DFT results

crystal; system; functional; remark; result
H–Si(100)(2×1) with one Si–H bond per dimer atom; "C atom (in CHF2; bonded to H and 2 F, and to Si of the surface) of reacted CF2 (turned into CHF2 (with H from the slab, on Si)), 0.85 nm⁻² coverage"; r2SCAN ΔSCF on r2SCAN+rVV10 geometries; "not checked against measurements; other products may be lower"; "C 1s CLS relative to C coordinated to 2 F in an isolated CF2 molecule -5.15 eV; initial-state term of ΔE_B(C 1s) relative to C attached to 2 F in CF2 gas -1.42 eV; C 1s core-level shift minus its initial-state part, relative to C bonded to 2 F in gas-phase CF2 -3.73 eV"
gaseous SbI2⁻; triplet, anion of: antimony diiodide; ωB97M-V//ωB97X-D3(BJ); a ground state's spin is unsure; singlet–triplet splitting ΔE_ST (singlet minus triplet, no ZPE) -0.04 eV